Computed values

(101) surface of α-cristobalite SiO2 with 4.9 Q³ silanols/nm², band of the umbrella of CH3 bonded to Si (3 modes per cell) at the reacting site before the step O-SiMe3* + Si2Cl6 → O-Si(SiCl3)Cl2* + SiMe3Cl (earlier: SiMe3(NMe2) binds at O-H and loses NMe2 as HNMe2; SiCl3 = trichlorosilyl), cell area 1.6 nm² / GGA-PBEsol (remark: not checked against measurements; rough, from few k-points) / in-plane infrared intensity I_x + I_y per cell: 99 km/mol